Computed values

Within LDA, a (010)-oriented orthorhombic tungsten diphosphide surface (film thickness 16.8 Å) (remark: doubtful: it includes the strain energy of another functional's geometry) is found to have a surface energy σ of 1.83 J m-2.

a (100)-oriented anti-rutile dititanium nitride surface (film thickness 4.9 Å) was studied in PET-OMAD-S (machine-learned potential), where its surface energy σ equals 2.41 J m-2.

a (11-20)-oriented FNbSb surface (R3m) (film thickness 7.6 Å) was studied in PBE (remark: doubtful: it includes the strain energy of another functional's geometry), where its surface energy σ equals 0.23 J m-2.

Within PBEsol, the (110) surface of Hf3TiC4 (P4/mmm) (11.4 Å film) is found to have a surface energy σ of 1.88 J m-2.

Experiment gives SiO2 (quartz, P3121) a mean surface energy of 0.78 J/m² (powder). a (0001)-oriented α-quartz silica surface (P3<sub>1</sub>21) (film thickness 5.4 Å) was studied in PBEsol, where its surface energy σ equals 2.37 J m-2.

Within LDA, the (11-20) surface of Ge2SiC (R3m) (8.8 Å film) is found to have a surface energy σ of 1.07 J m-2.

a (100)-oriented MnP-type palladium monosilicide surface (film thickness 11.2 Å) was studied in PBE, where its surface energy σ equals 1.49 J m-2.

a (11-20)-oriented Al<sub>2</sub>CTe surface (R3m) (film thickness 16.3 Å) was studied in PBEsol, where its surface energy σ equals 0.28 J m-2.

Within PET-OMat-S (machine-learned potential), the (001) surface of Nb2VCN2 (I4/mmm) (20.0 Å film) is found to have a surface energy σ of 0.26 J m-2.

a (001)-oriented rutile germanium dioxide surface (P4<sub>2</sub>/mnm) (film thickness 4.4 Å) was studied in PBE, where its surface energy σ equals 2.07 J m-2.

Within PET-MAD-S 1.6 (machine-learned potential), the (11-20) surface of BiSb3 (R3m) (6.6 Å film) is found to have a surface energy σ of 0.49 J m-2.

a (11-20)-oriented Cu<sub>2</sub>Pt surface (P-3m1) (film thickness 4.0 Å) was studied in PBEsol (remark: doubtful: it includes the strain energy of another functional's geometry), where its surface energy σ equals 2.29 J m-2.

Within PET-MAD-S 1.6 (machine-learned potential), the (110) face of SrH<sub>2</sub> (strontium hydride) (Fm-3m) (film thickness 8.3 Å) is found to have a surface energy σ of 0.60 J m-2.

Within Tersoff (force field), a (10-10)-oriented B4 zinc oxide surface (film thickness 11.2 Å) is found to have a surface energy σ of 0.59 J m-2.

Within PET-OMat-S (machine-learned potential), the (010) surface of HfTiN (Cmmm) (7.5 Å film) is found to have a surface energy σ of 2.24 J m-2.

a (100)-oriented PdPt<sub>5</sub>Si<sub>3</sub> surface (C2) (film thickness 12.3 Å) was studied in PBE, where its surface energy σ equals 1.33 J m-2.